Computed values

fergusonite lutetium orthoniobate, under uniaxial strain of +0.8% in the [100] direction
functional: MACE-MPA-0+D3(BJ) (machine-learned potential)
E_strained − E_unstrained: 0.426 meV/atom
σ (uniaxial, tension positive): 1.395 GPa

MgTaIr2 (space group P4/mmm)
functional: HSE03
computed band-gap energy: 0.0 eV

B3PAsSb (space group P3m1, No. 156), -1.5% equibiaxial strain in (0001)
functional: DFT-HSE06
computed band-gap energy: 0.9 eV

Rh2In2Sn (space group P-3m1, No. 164), +1.5% equibiaxial strain in (0001)
functional: DFT (LDA)
D(E) averaged from about 0.2 eV below to about 0.2 eV above E_F: 0.496 states/eV per atom

YSc2InN4 (space group Cmmm, No. 65)
functional: DFT-HSE06
V/N: 12 Å^3/atom

AgBiOTe (space group P4/nmm, No. 129), +2.25% shear, axes [001] and [110]
functional: DFT-PBEsol
remark: doubtful: the differences between the cells may be largely numerical noise or rounding; without LO-TO splitting
top zone-centre optical mode: 363 cm⁻¹

BaSr2CaTe4 (space group P2/m, No. 10)
functional: DFT-r2SCAN
V/N: 38 Å^3/atom

Sr6SnGeO2 (space group Fm-3m, No. 225)
functional: DFT-r2SCAN
V/N: 26 Å^3/atom